Simulation summary

Within PBE, a two-dimensional structure of BiTaSe₄ (-0.5% uniaxial strain in its plane, at right angles to a shortest lattice vector) is found to have a transverse in-plane strain ε_trans of 0.181 %.